Calculated properties

We ran LC-ωPBE-D3(BJ)/SMD//B3LYP-D4 on H2PO4⁻-mediated Si–N bond scission in the SiCN model cluster Si(CH3)2(NH2)-NHSiH3 in water (3 further explicit waters, etchant at 1 mol/L, associative path) (remark: this method missed its lab check; the change with temperature is unreliable; ωB97M-V's Si-N barriers are far below those from measured etch rates) and found that its log10 of the per-bond transition state theory rate in s⁻¹ at 80 °C in 1 M etchant is 5.5 and its log10 of the per-bond transition state theory rate in s⁻¹ at 160 °C in 1 M etchant is 5.1. We ran r²SCAN-D4/SMD//B3LYP-D4 on the Ge–H bond of the SiGe model cluster GeH2(SiH3)–H oxidized by aqueous H2O2 in the presence of HF (3 further explicit waters, etchant at 1 mol/L, its parts already together, one-step oxidation) (remark: this method missed its lab check; the change with temperature is unreliable; B3LYP-D4 and ωB97M-V disagree, so the saddle may be misplaced; ωB97M-V's barriers for Ge and SiGe are far above those from measured etch rates) and found that its log10 of the reaction rate per bond in 1/s from the Eyring equation at 80 °C with the preassociated etchant complex at 1 M is -0.9. When the aqueous oxidation of the Si-H bond of Si(GeH3)3-H (a cluster model of SiGe) by H2SO5 (3 further explicit waters, etchant at 1 mol/L, its parts already together, one-step oxidation) is calculated with r²SCAN-D4/SMD//B3LYP-D4 (remark: this method missed its lab check; the change with temperature is unreliable; B3LYP-D4 and ωB97M-V disagree, so the saddle may be misplaced), the log10 of the reaction rate per bond in 1/s from the Eyring equation at 80 °C with the preassociated etchant complex at 1 M is 0.6 and the log10 of the reaction rate per bond in 1/s from the Eyring equation at 130 °C with the preassociated etchant complex at 1 M is 1.0. When NH4⁺-assisted cleavage by F⁻ of the Ge–Si bond in a Ge(SiH3)2(OH)-SiH3 cluster representing SiGe in water (3 further explicit waters, etchant at 1 mol/L, its parts already together, direct path with no adduct) is calculated with LC-ωPBE-D3(BJ)/SMD//B3LYP-D4 (remark: this method missed its lab check; the change with temperature is unreliable; rough, as its top isn't a saddle; ωB97M-V's barriers for Ge and SiGe are far above those from measured etch rates), the log10 of the reaction rate per bond in 1/s from the Eyring equation at 80 °C with the preassociated etchant complex at 1 M is -12.7. We ran r²SCAN-D4/SMD//B3LYP-D4 on the aqueous oxidation of the Si-Si bond of SiHF2-SiH3 (a cluster model of silicon) by peracetic acid with HF (3 further explicit waters, etchant at 1 mol/L, its parts already together, multistep oxidation) (remark: this method missed its lab check; the change with temperature is unreliable) and found that its log10 of the reaction rate per bond in 1/s from the Eyring equation at 80 °C with the preassociated etchant complex at 1 M is 7.8. We ran LC-ωPBE-D3(BJ)/SMD//B3LYP-D4 on the aqueous cleavage of the Ti-N bond of Ti(OOH)(OH)2-NHTi(OH)3 (a cluster model of titanium nitride in peroxide) by H2O2 (keeping its O-O bond) (3 further explicit waters, etchant at 1 mol/L, a path on which the metal first binds the new group) (remark: this method missed its lab check; the vibrations don't confirm a saddle; the metal has fewer neighbors than in many solids, so may react far more easily than its film; the metal may hold too few waters; ωB97M-V's barriers on metals are below measured ones; forms with a further bridge, which can be much lower, were left out) and found that its log10 of the per-bond transition state theory rate in s⁻¹ at 25 °C in 1 M etchant is 3.0. We ran PBE0-D3(BJ)/SMD//B3LYP-D4 on the aqueous reaction in which water splits the Si-O bond of the Ga-silicate cluster SiF3-OGa(OH)2(H2O) (3 further explicit waters, in pure water, associative path) (remark: this method missed its lab check; the change with temperature is unreliable; the metal has fewer neighbors than in many solids, so may react far more easily than its film; the metal may hold too few waters; forms with a further bridge, which can be much lower, were left out) and found that its per-bond log10 TST rate (rate in s⁻¹) in water alone at T = 80 °C is 6.5 and its per-bond log10 TST rate (rate in s⁻¹) in water alone at T = 160 °C is 7.6. We ran ωB97M-V/C-PCM//B3LYP-D4 on Ge–Si bond oxidation in GeH(SiH3)2-SiH3 (SiGe model cluster) by aqueous ClO⁻ (3 further explicit waters, etchant at 1 mol/L, multistep oxidation) (remark: this method missed its lab check; the change with temperature is unreliable; only the oxidant's O transfer was searched, and its Cl transfer may be much faster; ωB97M-V's barriers for Ge and SiGe are far above those from measured etch rates) and found that its log10 of the per-bond transition state theory rate in s⁻¹ at 80 °C in 1 M etchant is 3.8.